{"formula": "Mg₂Sc₂Ir₄B", "sg": "I4/mmm", "case": "Mg-site Cd, site fraction 1/8", "xc": "GAM", "density of states within about 0.4 eV of the Fermi level [states/eV per atom]": 0.302}
{"formula": "Sn₄PtSe₁₀", "sg": "P3̄m1", "case": "neutral missing Sn atom (site 2 of 2), 45 atoms per supercell", "xc": "rVV10", "density of states within about 0.4 eV of the Fermi level [states/eV per atom]": 0.305}
{"formula": "Ta₄Al₂CN", "sg": "P3̄m1", "case": "N-site O, site fraction 1/4", "xc": "hybrid DFT (HSE06)", "density of states within about 0.4 eV of the Fermi level [states/eV per atom]": 0.289}
{"formula": "ordered MgIn₄.₅Ga₀.₅", "sg": "P4/mmm", "case": "Mg-site Zn, site fraction 1/4", "xc": "hybrid DFT (HSE06)", "density of states within about 0.4 eV of the Fermi level [states/eV per atom]": 0.373}
{"formula": "Nb₄InGaC₂", "sg": "P6̄m2", "case": "neutral Nb interstitial, 32 atoms per supercell", "xc": "r²SCAN+SOC", "density of states within about 0.4 eV of the Fermi level [states/eV per atom]": 0.387}
{"formula": "Y4Bi3", "sg": "I-43d", "case": "neutral Bi-on-Y antisite, 28-atom cell", "xc": "DFT-LDA", "density of states within about 0.4 eV of the Fermi level [states/eV per atom]": 0.848}
{"formula": "Sr2Pt3AgSn4", "sg": "P-4m2", "case": "Ni substituting for Pt (4-fold site), 1 in 12", "xc": "DFT (PBEsol)", "density of states within about 0.4 eV of the Fermi level [states/eV per atom]": 0.469}
{"formula": "LiIrSn₄", "sg": "Fmmm", "case": "Li-site Cu, site fraction 1/4", "xc": "r²SCAN+SOC", "density of states within about 0.4 eV of the Fermi level [states/eV per atom]": 0.211}
{"formula": "Zr₂TiPtSi₄", "sg": "Pm", "xc": "DFT (PBEsol)", "density of states within about 0.4 eV of the Fermi level [states/eV per atom]": 0.512}
{"formula": "MnCo", "sg": "Pmma", "xc": "DFT (r2SCAN)", "density of states within about 0.4 eV of the Fermi level [states/eV per atom]": 1.004}
{"formula": "Mg₂ScPd₂", "sg": "P3̄m1", "case": "Mg-site Zn, site fraction 1/12", "xc": "hybrid DFT (HSE06)", "density of states within about 0.4 eV of the Fermi level [states/eV per atom]": 0.444}
{"formula": "Y₂PdAu₃Ga₄", "sg": "P4̄m2", "case": "neutral Pd interstitial, 30 atoms per supercell", "xc": "MS-B86bl", "density of states within about 0.4 eV of the Fermi level [states/eV per atom]": 0.432}